Simulation summary

the third transition state in the aqueous cleavage of the Sc-O bond of Sc(OH)2(H2O)-OSi(OH)3 (a cluster model of a silicate of Sc) by H2O2 (keeping its O-O bond), 3 further explicit waters, etchant at 1 mol/L, a path on which the metal first binds the new group; at this point: 2 H transfers | ωB97M-V/SMD//B3LYP-D4 | Sc-O Wiberg bond order (bond to the leaving group) 0.34 | intrinsic atomic orbital charge on the central Sc 1.36 e | intrinsic atomic orbital charge on the leaving O -0.94 e